| Crystal | Case | Functional | Remark | Result |
|---|---|---|---|---|
| Si(nPr)Cl3 adsorbed on bare TiN(100) | molecular adsorbate, areal density 0.86 nm⁻² | r²SCAN+rVV10 | at best metastable, as a reacted form is lower in r2SCAN+rVV10; a bond of the surface opens | net Bader charge on the adsorbate -0.05 e; work function change on adsorption 0.58 eV |
| SiIN(C(CH3)(NCH3))(CH3) adsorbed on Si-terminated MnP-type RhSi(011) (axes b < a < c) | - | rev-vdW-DF2 | - | net Bader charge on the adsorbate 0.18 e; work function change on adsorption (one adsorbate per 1.58 nm²) -1.04 eV; highest harmonic wavenumber of the adsorbate 3092 cm-1 |